DFT results

Within optB86b-vdW on r²SCAN geometries, Os solute in MoN (space group Pnma) (chemical-potential range limited by precipitation of the pure elements or by vacancies forming spontaneously, without other compounds as competing phases) (remark: the same calculation in r2SCAN missed its lab check; the perfect host can distort, which makes this less sure; this route is in doubt) is found to have a Q (V_Mo mechanism, equilibrium, Mo-rich, from the most stable site) of 3.86 eV and an activation energy for Mo-vacancy-mediated diffusion at equilibrium under N-rich conditions, referenced to the most stable site of 2.78 eV.